PBE0-D3(BJ) run on gas-phase reaction Hf(SiCl3)Cl3 → HfCl3 + SiCl3 finished: Hf-Si distance to the leaving ligand in the reactant = 2.707 Å, total Wiberg-Mayer bond order to the leaving ligand = 0.77, relaxed force constant of the bond that breaks = 124 N/m, Bader charge on the leaving ligand in the reactant = -0.45 e, electronic dissociation energy to unrelaxed fragments = 276 kJ/mol
PBE0-D3(BJ) run on gas-phase reaction Hf(SiCl3)(NMe2)3 → Hf(NMe2)3 + SiCl3 finished: Hf-Si distance to the leaving ligand in the reactant = 2.730 Å, total Wiberg-Mayer bond order to the leaving ligand = 0.67, relaxed force constant of the bond that breaks = 104 N/m, Bader charge on the leaving ligand in the reactant = -0.64 e, electronic dissociation energy to unrelaxed fragments = 353 kJ/mol